{"compound": "Ca₅Sr₃ (112̄0)", "space_group": "R3̄m", "system": "4.0 Å film", "method": "optB88-vdW", "workfunction [eV]": 2.64}
{"compound": "Cu₂SrBaS₂F₂", "space_group": "P4mm", "system": "neutral S vacancy (site 2 of 2), 32-atom cell, from the pure elements", "method": "DFT-PBEsol", "formation energy [eV]": 3.16}
{"compound": "Fe₄ZrHf₃", "space_group": "P4/mmm", "system": "Co substituting for Fe (next to 4 Hf and 4 Zr), 1 in 16", "method": "DFT-PBEsol", "remark": "doubtful", "cell spin magnetic moment [μB]": 1.565}
{"compound": "Co₃Fe₄ (100)", "space_group": "I4/mmm", "system": "7.0 Å film", "method": "DFT-r2SCAN", "total magnetic moment per atom [μ_B/atom]": 2.49}
{"compound": "Cr₄ZnCuS₈", "space_group": "I4̄m2", "system": "neutral Cu antisite on the Cr site, 28-atom cell", "method": "DFT-PBEsol", "DOS within ~0.4 eV of E_F [states/eV per atom]": 0.418, "spin polarization ratio near the Fermi energy [%]": 65.58, "cell spin magnetic moment [μB]": 17.08, "maximum local spin moment [μB]": 2.598}
{"compound": "Ti₂CuSb₃", "space_group": "P4̄m2", "system": "Sn substituting for Sb (5-fold site), 1 in 12", "method": "DFT-PBEsol", "DOS within ~0.4 eV of E_F [states/eV per atom]": 0.746}
{"compound": "GaAu₂MgBa (100)", "space_group": "I4̄m2", "system": "6.6 Å film", "method": "BEEF-vdW", "remark": "doubtful: it includes the strain energy of another functional's geometry", "E_surf [J/m²]": 0.71}
{"compound": "Zr2N2O", "space_group": "I4/mmm", "system": "(101) surface, 3.8 Å film", "method": "HISS", "calculated bandgap energy [eV]": 4.50}